Task: estimate the r2SCAN result for F-43m BP with [Se_P] = 2.7×10²¹ cm⁻³ (6.25% of P sites) (periodic array of neutral dopants, at the undoped r2SCAN lattice, no spin-orbit coupling) (remark: the same calculation in HSE06 missed its lab check).
Answer: calculated change in the band gap (undoped host with as many electrons in jellium) -0.020 eV, optical effective mass (undoped host with as many electrons in jellium) 0.443 m_e and unscreened plasma energy (undoped host with as many electrons in jellium) 2.89 eV

Q: What does LAK on r2SCAN geometries give for wurtzite CdS (P6₃mc) in which 2.78% of the Cd sites hold Ga, a dopant density of 5.5×10²⁰ cm⁻³ (periodic array of neutral dopants, at the undoped r2SCAN+rVV10 lattice, no spin-orbit coupling) (remark: the same calculation in HSE06 missed its lab check)?
A: The calculated change in the band gap (undoped host with as many electrons in jellium) is 0.000 eV, the rise of the absorption edge (undoped host with as many electrons in jellium) is 1.026 eV, the optical effective mass (undoped host with as many electrons in jellium) is 0.382 m_e and the unscreened plasma energy (undoped host with as many electrons in jellium) is 1.41 eV.